Calculated properties

* TaSi2 (tantalum silicide) (P6_222), freestanding 1.09 nm thick membrane with (0001) surface orientation, made, 5 atomic layers: PBEsol on rescaled r2SCAN geometries (remark: this method missed its lab check on elements' work functions) WF 4.26 eV
* OH-terminated α-cristobalite SiO2(101) with 4.9 single Si-OH groups per nm², band of the bend of CH bonded to two C and O (mixed with the umbrella of CH3 bonded to C; 3 modes per cell) at the reacting site after the step O-SiMe3* + [AlMe2(OiPr)]2 → O-Al2Me3(OiPr)2* + SiMe4 (earlier: SiMe3(NMe2) binds at O-H and loses NMe2 as HNMe2), 1.6 nm² cell: PBEsol (remark: such values missed their lab check in r2SCAN+rVV10; the product may have lower forms) harmonic vibrational frequency (intensity-weighted average) 1310 cm-1
* W segregant at the Ta-terminated Ir(111)/WC-type TaN(0001) coincidence interface, one solute atom per 1.02 nm², matched at 16:13 surface cells, rotated by 13.9°, TaN strained by 2.7% and 2.7%: r2SCAN (remark: not checked against measurements; an idealized interface, with no sites tried inside the TaN; the host has moments that may be an artifact; the conductor would break within itself first) solute segregation energy to the free TaN fracture surface relative to a substitutional site in bulk Ir (negative if bound) 2.72 eV
* HfZrO4 (hafnium zirconium oxide) (Pc), oxygen–zirconium divacancy (V_{O}–V_{Zr}), on the O site with 2 Hf + 2 Zr neighbours at a mean 2.19 Å, net spin 0 μB at charge +2 and 1 μB at charge +1, in a metastable form at charge +1: HISS (remark: a lower electronic state was found; such values missed their lab check) Franck–Condon shift d_FC in charge state +2, from the geometry of charge state +1 3.20 eV
* adsorbate-free Ta (110) facet, surface Ta atom (bonded to H and 10 Ta, and to C of the adsorbate; 0.1 Å above the adsorbate-free surface's top heavy atom; one of 4 alike) beside reacted Pt(MeCp)Me3 (split into C8H13Pt (on Ta) and CH3 (on Ta)), coverage 0.81 per nm²: r2SCAN ΔSCF on r2SCAN+rVV10 geometries (remark: its lab check passed, but had no case like this; other products may be lower) BE(Ta 4f7/2) relative to the Fermi edge with single-line experimental calibration 21.97 eV, Ta 4f7/2 core-level shift with respect to the substrate line 0.41 eV, Ta 4f7/2 BE shift from the substrate line (initial-state part only) 0.50 eV, ΔBE_final(Ta 4f7/2) vs. substrate peak -0.09 eV
* monoclinic HfO2 (P21/c), S on O's site next to Sn on Hf's site, in its lowest form at each charge: DD-r2SCAN (remark: not checked against measurements) P_min (q = 0), lowest principal value of the elastic dipole tensor P_ij (P > 0 for expansion) 1.1 eV, median of the three elastic dipole tensor eigenvalues for the defect with charge 0 (positive when the crystal tends to expand) 17.0 eV, P_1 in the 0 charge state (elastic dipole principal values ordered P_1 ≥ P_2 ≥ P_3, positive for dilatation of the crystal) 20.4 eV
* the first intermediate in the aqueous cleavage of the Si-N bond of Si(OH)3-NHSiH3 (a cluster model of silicon nitride) by HF2⁻, 4 further explicit waters, etchant at 1 mol/L, associative path; at this point: adduct: ωB97M-V/SMD//B3LYP-D4 Wiberg bond index of the Si–N bond to the leaving group 0.69, net atomic charge of the silicon centre from intrinsic atomic orbitals 1.86 e, charge of the departing N atom in the intrinsic atomic orbital basis -1.17 e, WBI of the newly formed Si–F bond 0.44
* ZrSiO4 (I41/amd), He migration by the interstitial mechanism, path: the lowest for long-range travel along one line, charge 0: HSE06 (remark: not checked against measurements) lowest principal value of the migration dipole tensor, P_saddle − ⟨P_ground⟩ with the ground state averaged over its orientations (positive when it dilates the lattice) -1.0 eV, intermediate principal component of the activation elastic dipole, saddle point minus orientation-averaged ground state (positive if it expands the crystal) -0.2 eV, largest principal value of the saddle-point elastic dipole tensor relative to the orientationally averaged ground-state dipole tensor (positive for lattice expansion) 2.1 eV
* bixbyite In2O3 (Ia-3), N-Si pair (N_{O}–Si_{In}), charge +4, C1 symmetry, local vibrational mode: the highest of 6 found about its light atoms, shared by the defect's Si and N: HSE06 at r2SCAN's lattice (remark: its lab check passed, but had no case like this; the defect has a further local mode, which wasn't calculated) harmonic wavenumber 1054 cm-1
* amorphous InGaZnO4, O atom (bonded to 1 In, 1 Ga and 2 Zn; 3.69 Å from the defect) at interstitial H (charge +1; as a hydroxyl; nearest metals Ga at 2.5 Å, Ga at 2.5 Å, In at 2.8 Å, In at 2.8 Å and Ga at 3.2 Å): LAK on r2SCAN geometries (remark: such values missed their lab check; a learned potential made the glass; includes a lasting rearrangement of the glass) ¹⁷O quadrupolar coupling constant C_Q 1.93 MHz
* reaction Ru(CH2CHCH2)2(cod)* → Ru(CH2CHCH2)(CH2CCH2)(cod)* + H* on Ru(0001) precovered with 7.5 NH per nm², 1.59 nm² cell, cod: 1,5-cyclooctadiene: harmonic transition-state theory on rev-vdW-DF2 (remark: this method missed its lab check on clean surfaces' barriers; the layer has a lower arrangement that the search missed; any barrier to entering the layer is left out; may be too fast, as any rise to the separated fragments isn't counted) base-10 logarithm of the reaction probability per incident gas molecule at 300 °C, if not blocked by the layer -1.4
* amorphous In-Zn-O with In:Zn = 2:1, O atom (bonded to 3 In and 1 Zn; 3.04 Å from the defect) at interstitial H (charge -1; as H on metal; nearest metals Zn at 1.7 Å, In at 2.0 Å, Zn at 2.5 Å, In at 3.1 Å and In at 3.3 Å): r2SCAN (remark: not checked against measurements; a learned potential made the glass; usually not the lowest form at this charge; includes a lasting rearrangement of the glass; without the cell's charged background, about 0.2 eV higher per unit of positive charge; with the core hole its sign may differ) initial-state O 1s core-level binding energy shift relative to the O average in the defect-free film -0.21 eV, initial-state chemical shift of the O 1s XPS binding energy from the same atom's defect-free value -0.10 eV
* an extra In atom in amorphous NbN, relaxed from the largest voids, mean over sites: PBEsol on r2SCAN geometries (remark: the same calculation in r2SCAN missed its lab check; a learned potential made the glass; other atoms move most in some hops; the glass settled further at some sites; single hops understate the barrier to diffusion) migration barrier of the lowest-energy single hop, relative to its starting site 2.03 eV
* wurtzite AlN (P6_3mc), Ag dopant on an Al site (Ag_{Al}), charge -1, spin 1/2, about C3v symmetry, nucleus: N with 4 Al at 1.91 Å, 5.19 Å from the atom with the most spin: HSE06 ¹⁴N HFC principal value A_ii (lowest in magnitude) 4.89 MHz, ¹⁴N A-tensor eigenvalue of intermediate magnitude 4.89 MHz, largest-magnitude principal value of the ¹⁴N hyperfine tensor 9.06 MHz, core-polarization contribution to the ¹⁴N isotropic hyperfine coupling constant -1.24 MHz
* Ge(111):H (1 H per top Ge), etch step (*Ge)Ge(OH)3 + H2O(g) + NH3(g) → *GeH + Ge(OH)4(g) + NH3(g) (H2O breaking the last Ge-Ge back bond, with NH3 as the proton's relay; once the site has reacted with 2 H2O), 1.25 nm² cell: r2SCAN+rVV10 (remark: may include the relief of strain in an etched pit) dipole moment change Δμ_z per cell (z pointing out of the surface, after minus before the step, any volatile product removed) 0.00 e Å
* oxidative addition reaction Pt(CH3)2 + HF → PtH(CH3)2F in the gas phase: ωB97X-D3(BJ) entropy of reaction at 298 K and 1 bar -128.5 J/(mol K), zero-point energy correction to the reaction enthalpy 8.4 kJ mol⁻¹